{"formula": "alpha-ferrous sulphate", "case": "neutral missing Fe atom, 36 atoms/cell", "xc": "r2SCAN", "mean outward shift of the defect site's first shell of neighbours [Å]": 0.184, "largest shift of a host atom [Å]": 0.224}
{"formula": "SrMgZn2F8", "sg": "No. 65", "xc": "HSEsol", "computed smallest direct gap [eV]": 7.158}
{"formula": "Ru3Rh2Co5", "sg": "No. 156", "case": "Ga incorporated on the Co sublattice (site 5 of 5), with 20% gallium", "xc": "PBEsol", "lattice constant a [Å]": 2.647, "lattice constant c [Å]": 20.31, "mean distance from the doped site to its 12 nearest neighbours [Å]": 2.595, "change in volume per atom [%]": 2.385}
{"formula": "D019 Mn3Ge", "case": "Co incorporated on the Ge sublattice, 1 of 6 replaced", "xc": "HSE06", "remark": "doubtful", "net spin moment of the cell [μB]": 69.05}
{"formula": "Ir3Co(11-20) slab", "sg": "No. 187", "case": "d_slab = 5.4 Å", "xc": "optB88-vdW", "density of states within about 0.2 eV of the Fermi level [states/eV per atom]": 1.538, "spin polarisation near the Fermi level [%]": -11.85, "largest spin moment on one atom [μB]": 1.770}
{"formula": "ordered Hf3.5Ti0.5Mo3", "sg": "No. 6", "xc": "HISS", "computed band gap [eV]": 0.00}
{"formula": "ordered Ba0.5Sr0.5(10-10) slab", "sg": "No. 164", "case": "d_slab = 11.0 Å", "xc": "MS0", "work function [eV]": 2.37}
{"formula": "Nb2MoO8", "sg": "No. 1", "case": "Zr incorporated on the Nb sublattice (site 2 of 2), 1 of 6 replaced", "xc": "optB88-vdW", "remark": "doubtful", "net spin moment of the cell [μB]": 0.054, "largest spin moment on one atom [μB]": 0.009}
{"formula": "L12 Pt3In(311) slab", "sg": "No. 221", "case": "d_slab = 7.2 Å", "xc": "r2SCAN", "surface energy [J/m²]": 1.74}
{"formula": "Ba2Ga3Al4Ge", "sg": "No. 115", "case": "neutral missing Ga atom (4-fold site), 40-atom supercell, referenced to the pure elements", "xc": "MACE-MPA-0 (machine-learned potential)", "formation energy [eV]": 0.81}
{"formula": "Pt2PdIn4", "case": "(10-11) slab, about 7 Å thick, orientation given in the ordered crystal's axes, with gallium in place of the outermost indium", "xc": "PBEsol", "density of states within about 0.2 eV of the Fermi level [states/eV per atom]": 0.375}
{"formula": "vanadium(II) sulfide (VS)", "sg": "No. 187", "case": "(11-20) face, d_slab = 6.2 Å", "xc": "PBEsol", "surface energy [J/m²]": 1.60}
{"formula": "NbPtCu3Ni", "sg": "No. 160", "xc": "r2SCAN", "volume [Å³ per atom]": 12.7}
{"formula": "HfSnGe2O8", "sg": "C2/m", "case": "neutral O vacancy (next to 1 Ge, 1 Hf and 1 Sn), 36-atom cell", "xc": "r2SCAN", "computed widest gap near the Fermi level [eV]": 2.159, "computed gap between filled and empty levels [eV]": 2.159}
{"formula": "W2Mo3S2Se8", "sg": "Cm", "xc": "HSE06+D3(BJ)", "remark": "doubtful", "electron effective mass [electron masses]": 0.60}
{"formula": "Hg3STe2(100) slab", "sg": "No. 36", "case": "d_slab = 20.0 Å", "xc": "LDA", "remark": "doubtful: it includes the strain energy of another functional's geometry", "surface energy [J/m²]": 0.35}